Simulation summary

An O atom (bonded to 4 In at 2.18 to 2.24 Å) in amorphous phase of In-Ga-Zn-O with 10:1:1 cation stoichiometry (defect-free, quenched sample 7) was studied in r2SCAN meta-GGA (remark: such values missed their lab check; a learned potential made the glass), where its quadrupole coupling C_Q of ¹⁷O equals -3.60 MHz and its field-gradient asymmetry η equals 0.56.

An O atom (bonded to 3 In and 1 Ga at 1.88 to 2.28 Å) in amorphous In-Ga oxide (In:Ga = 2:1) (defect-free, quenched sample 4) was studied in HSE06 on r²SCAN geometries (remark: such values missed their lab check; a learned potential made the glass), where its quadrupole coupling C_Q of ¹⁷O equals -2.77 MHz.

Within r2SCAN meta-GGA, an O atom (bonded to 1 Ga and 3 Zn; 3.50 Å from the defect) at an O vacancy holding two H (charge +2; as one H on metal and a hydroxyl; the missing O was bonded to 1 Ga and 3 Zn; nearest metals Ga at 1.7 Å, Zn at 2.3 Å, Zn at 2.8 Å, Zn at 3.0 Å and Zn at 3.4 Å) in amorphous Ga-Zn oxide (Ga:Zn = 1:2) (remark: such values missed their lab check; a learned potential made the glass) is found to have a quadrupole coupling C_Q of ¹⁷O of -1.70 MHz and a field-gradient asymmetry η of 0.69.

Within HSE06 on r²SCAN geometries, an O atom (bonded to 3 In and 1 Zn; to 2 In and 1 Zn without the defect; 2.67 Å from the defect) at interstitial H (charge -1; as H on metal; nearest metals In at 2.0 Å, In at 2.1 Å, In at 2.8 Å, In at 3.0 Å and Zn at 3.0 Å) in indium zinc oxide (amorphous, 2 In per 1 Zn) (remark: such values missed their lab check; a learned potential made the glass; usually not the lowest form at this charge; includes a lasting rearrangement of the glass) is found to have a quadrupole coupling C_Q of ¹⁷O of -3.63 MHz.